Calculated properties

[revPBE+D3(BJ)] rock-salt SrS (Fm-3m), (110) surface, 4.2 Å film: ionization potential = 4.41 eV